First-principles data

| Crystal | Symmetry | Case | Functional | Remark | Result |
|---|---|---|---|---|---|
| In7Ga8SbP16 | C2 | no spin | r2SCANh | - | atomic volume 23 A^3/atom |
| Sr2Y2As3 | R-3m | - | optB86b-vdW | - | net magnetic moment μ 0.0 μ_B/atom |
| CaAlCrO4 | P-1 | - | r2SCAN | - | density ρ 4.02 g/cm3; energy above the lowest-energy combination of other phases 22 meV per atom; cohesive energy E_c 5.94 eV atom⁻¹ |
| Mg11Zn4VS16 | I4/mmm | - | r2SCAN | - | atomic volume 17 A^3/atom |
| AlF3 | Cmmm | - | r2SCAN | with most of the surface rearranged | average surface energy of the equilibrium crystal shape 0.63 J/m²; relative area of the most exposed facet family in the Wulff construction 44 %; ECS flatness 1.33; elongation of the Wulff shape 1.39; sphericity of the equilibrium crystal shape 0.86; nanoparticle formation energy (size 5 nm) -3.763 eV atom⁻¹ |
| Ag2S(102) surface | Cmcm | - | r2SCAN | - | specific surface energy 0.3 J/m² |
| Hf3Ti2N6 | R-3m | - | PBEsol | - | atomic volume 12 A^3/atom |
| Ca3Cu4MgN4 | P-4m2 | - | HSE06 | - | theoretical energy band gap 1.4 eV |